{"formula": "orthorhombic chromium oxyhydroxide (CrO(OH))", "sg": "No. 31", "case": "start: HSE06", "xc": "spin-polarised G₀W₀@HSE06", "separation between the conduction band edge and the lowest unoccupied d level in G₀W₀ starting from HSE06 [eV]": 0.00}
{"formula": "rhombohedral NiCrO3", "sg": "No. 148", "case": "start: HSE06", "xc": "spin-polarised G₀W₀@HSE06", "separation between the conduction band edge and the lowest unoccupied d level in G₀W₀ starting from HSE06 [eV]": 0.00}
{"formula": "rock-salt manganese(II) oxide", "sg": "No. 225", "xc": "spin-polarised G₀W₀@HSE06", "separation between the conduction band edge and the lowest unoccupied d level in G₀W₀ starting from HSE06 [eV]": 2.02}
{"formula": "triclinic Mn2TiRuO6", "sg": "No. 1", "case": "start: HSE06", "xc": "spin-polarised G₀W₀@HSE06", "separation between the conduction band edge and the lowest unoccupied d level in G₀W₀ starting from HSE06 [eV]": 0.00}
{"formula": "rhombohedral CaCrF6", "sg": "No. 148", "xc": "spin-polarised G₀W₀@HSE06", "separation between the conduction band edge and the lowest unoccupied d level in G₀W₀ starting from HSE06 [eV]": 0.00}
{"formula": "Li2CoMn3O8", "sg": "R-3m", "xc": "spin-polarised G₀W₀@HSE06", "separation between the conduction band edge and the lowest unoccupied d level in G₀W₀ starting from HSE06 [eV]": 0.00}
{"formula": "cubic NiInF3", "sg": "No. 221", "case": "start: HSE06", "xc": "spin-polarised G₀W₀@HSE06", "separation between the conduction band edge and the lowest unoccupied d level in G₀W₀ starting from HSE06 [eV]": 0.00}
{"formula": "orthorhombic NiTeO4", "sg": "No. 30", "case": "start: HSE06", "xc": "spin-polarised G₀W₀@HSE06", "separation between the conduction band edge and the lowest unoccupied d level in G₀W₀ starting from HSE06 [eV]": 3.17}